r²SCAN predicts that Sr2SiS4 [Pnma, no. 62] has an electron effective mass of 0.72 electron masses.
r²SCAN+rVV10 predicts that C4H14Cl2N2O6Zn [C2/c, no. 15] has an electron effective mass of 3.00 electron masses.
r²SCAN predicts that yttrium(III) hydroxide (Y(OH)3) [R-3, no. 148] has an electron effective mass of 0.54 electron masses.
r²SCAN predicts that Ca2Pd3O8 [C2/m, no. 12] has an electron effective mass of 2.10 electron masses.